[DFT-PBEsol] Al2ZnO4 spinel: average ε_∞ = 3.484, isotropically averaged refractive index n(λ → ∞) = 1.867, signed birefringence (n_ε − n_ω) = 0.000 [expt.: refractive index = 1.805 (gahnite (spinel), at 589 nm, natural mineral)]
[DFT-PBEsol] TiHfSi2S8 (No. 119), -0.75% uniaxial strain along [100] (remark: doubtful): average ε_∞ = 11.23, isotropically averaged refractive index n(λ → ∞) = 3.351
[DFT-PBEsol] Hg3PbS4 (No. 121): average ε_∞ = 8.780, isotropically averaged refractive index n(λ → ∞) = 2.963
[r²SCAN+D3(BJ)-ATM] Bi2RbNaS4 (No. 5): average ε_∞ = 5.726, isotropically averaged refractive index n(λ → ∞) = 2.393